Computed values

- wurtzite AlN, substitutional Ca impurity at the Al site adjacent to a substitutional Ca impurity at the Al site (Ca_Al–Ca_Al), charge +1, spin 3/2, about C1 symmetry, nucleus: Al with 4 N at 1.86 to 1.89 Å, 1.86 Å from the atom with the most spin: r2SCAN on HSE06 geometries (remark: the ground state is unsure; the isotropic part lacks core polarization) isotropic ²⁷Al hyperfine coupling a -9.45 MHz, axial ²⁷Al hyperfine coupling b (A∥ = a + 2b) 0.23 MHz
- AlH2Cp adsorbed on Al/Ru-terminated RuAl(110): rev-vdW-DF2 (remark: this method missed its lab check on binding energies; an adsorbate's ring lies on the surface, and has nearly left its metal) harmonic free energy of adsorption at 10 Pa (200 °C) -2.91 eV, harmonic free energy of adsorption at 10 Pa (300 °C) -2.61 eV, harmonic free energy of adsorption at 10 Pa (400 °C) -2.31 eV